Compound; Space group; Case; Theory; Remark; Result
Pd3TlH; #221; neutral hydrogen vacancy, 40-atom cell, from the pure elements; vdW-DF-C09; doubtful: it includes the strain energy of another functional's geometry; E_form 0.75 eV
chalcopyrite CdSiAs2; -; iron at the cadmium position, 1 in 8; PBEsol+SOC; -; "total magnetic moment per cell 3.996 μ_B; largest single-site spin moment (m_max) 3.120 μ_B; maximum magnitude of the site-projected orbital moment 0.060 μ_B"
CaHOAt; #12; selenium at the astatine position, 1 in 8; DD-RSH-CAM; doubtful; "total magnetic moment per cell 0.000 μ_B; largest single-site spin moment (m_max) 0.254 μ_B"
SrCu2Al3; #191; -; HSE06; doubtful; electronic density of states near the Fermi level (within about 0.4 eV) 0.237 states/eV per atom
InAl5N5As; #156; lead at the indium position, 1 in 4; PBEsol; -; "cell length a 3.273 angstrom; c 16.66 angstrom; mean dopant–neighbour distance over the 4 closest atoms 2.386 angstrom; ΔV_atom/V_atom 0.673 %"
Ag3Br3Cl2; #8; -; r2SCAN; -; "electronic density of states near the Fermi level (within about 0.4 eV) 0.425 states/eV per atom; energy of mixing ΔE_mix (reference states: Ag3Cl5 and Ag3Br5, both in space group C2/m) 2.826 meV atom⁻¹"
V4SiSe8; #216; (001)-oriented surface, 5.0 Å film; PBEsol; -; net magnetization 0.16 μB per atom
TaWS4; #51; -; optPBE-vdW; -; enthalpy of formation -1.06 eV per atom
Li3CuCl4; #160; (11-20)-oriented surface, 7.6 Å film; PBEsol; -; surface energy 0.20 J/m²
CoRuP2; #11; (001)-oriented surface, 17.3 Å film; HSE06; -; calculated E_gap 0.00 eV
Cr3C2; #63; tin at the chromium position (site 1 of 2), 1 in 18; HSE06; -; electronic density of states near the Fermi level (within about 0.4 eV) 0.429 states/eV per atom
Ir2CoZn; -; thin (110)-oriented layer, about 8 Å thick, with Ru for the outermost Co; r2SCAN; doubtful; work function Φ 5.09 eV
Hf6PtTe2; P31m; neutral Te vacancy, 27-atom cell; PBEsol; -; electronic density of states near the Fermi level (within about 0.4 eV) 0.733 states/eV per atom
Zr3W3N4; #5; (100)-oriented surface, 3.9 Å film; r2SCAN+SOC; -; electronic density of states near the Fermi level (within about 0.2 eV) 0.513 states/eV per atom
InAlGa2P3Sb; #6; -; r2SCAN; -; V/N 23.8 Å³/atom
Sc3RhGa3Si2; #157; magnesium at the scandium position, 1 in 9; HSE12; -; electronic density of states near the Fermi level (within about 0.4 eV) 0.193 states/eV per atom